Simulation summary

Crystal & Symmetry & Case & Functional & Remark & Result \\
\hline
dried amorphous SiO2, with strained, exposed Si and 1.4 free OH per nm² & - & C atom (bonded to 2 N, and to Si of the surface) of intact adsorbed 1,3-dimethylimidazol-2-ylidene, coverage 0.69 per nm² & PBEsol ΔSCF on r2SCAN+rVV10 geometries & its lab check passed, but had no case like this; one small patch, and a learned potential made the glass; the surface is metastable, as it has a lower form & C 1s core-level binding energy (CLBE, from the surface's pre-adsorption vacuum level, aligned to one measured peak) 292.41 eV \\
amorphous InGaZnO$_{4}$ quenched at 3 K/ps & - & O atom (bonded to 1 Ga and 2 Zn at 1.88 to 1.93 Å), no defects, quench #3 & DFT (r2SCAN) & such values missed their lab check; a learned potential made the glass & nuclear quadrupole coupling constant C_Q of ¹⁷O 4.37 MHz; EFG asymmetry parameter η 0.24 \\
monoclinic HfO2 & P21/c & Re on Hf's site, in its lowest form at each charge & hybrid DFT (HSE06) & the supercell may bias an open shell's anisotropy; not checked against measurements & formation energy relative to the unstrained crystal at -1.5% hydrostatic volume strain, charge -1, Fermi energy at the valence band edge 41 meV; formation energy relative to the unstrained crystal at +1.5% hydrostatic volume strain, charge -1, Fermi energy at the valence band edge -18 meV; change in defect formation energy at -2% biaxial strain in the (001) plane for charge state -1, with the Fermi level at the VBM 2 meV; change in defect formation energy at +2% biaxial strain in the (001) plane for charge state -1, with the Fermi level at the VBM -1 meV; formation energy change ΔE$_{form}$ at the VBM for defect charge -1 (uniaxial stress ∥ [100], -1% strain) 58 meV; formation energy change ΔE$_{form}$ at the VBM for defect charge -1 (uniaxial stress ∥ [100], +1% strain) -58 meV \\